| Crystal | Case | Theory | Remark | Result |
|---|---|---|---|---|
| AlMe3 adsorbed on amorphous HfO2 with 6.7 F per nm² | coverage 0.84 per nm², intact | r²SCAN+rVV10 | one small patch, and a learned potential made the glass; the surface is metastable, as it has a lower form | deformation energy of the surface 0.49 eV; deformation energy of the adsorbate 0.75 eV; interaction energy of the deformed adsorbate and surface -2.98 eV; nonlocal dispersion term of the adsorption energy -0.50 eV |
| OH-terminated amorphous SiO2 (4.1 OH nm⁻²) | reaction O-H* + Al(iBu)3 → O-Al(iBu)2* + isobutane (Al(iBu)3 = triisobutylaluminium), in-plane cell area 1.45 nm², pressure of the gas 10 Pa | transition-state theory on rev-vdW-DF2//r²SCAN+rVV10 | this method missed its lab check on sticking probabilities; one patch of a glass that a learned potential made; the adsorbed and transition states count from slightly different forms of the surface; the reference surface relaxed to a lower form; the slab has a lower form | log10 of the net rate per site in s⁻¹, ignoring competing reactions (150 °C) 4.3; log10 of the net rate per site in s⁻¹, ignoring competing reactions (250 °C) 4.2; log10 of the net rate per site in s⁻¹, ignoring competing reactions (350 °C) 3.8; log10 of the net rate per site in s⁻¹, ignoring competing reactions (450 °C) 3.0 |